Computed values

Within HSE06, a Hf atom (bonded to 4 O at 1.94 to 2.11 Å; 2.0 Å from the defect's centre; 0.7 Å into the amorphous HfO2 from the interface) at an O vacancy (charge 0; 1.0 Å into the amorphous Al2O3 from the interface) in a stack of a-HfO2 on a-Al2O3 (remark: one small model of the interface) is found to have a ground-state intrinsic atomic orbital charge q_IAO of Hf of 1.46 e.
An S atom (in SH; bonded to H, and to 3 Ru of the surface) of the adsorbed product of the step H2S → SH* + H* (H2S dissociates at a bond to H) on Ru(0001), with a quarter layer of O in hcp hollows (2×2) (coverage 0.99 per nm²) was studied in RPBE ΔSCF on r²SCAN+rVV10 geometries (remark: the product may have lower forms), where its S 2p3/2 core-level binding energy (CLBE, Fermi-level reference, aligned to one measured peak) equals 162.54 eV.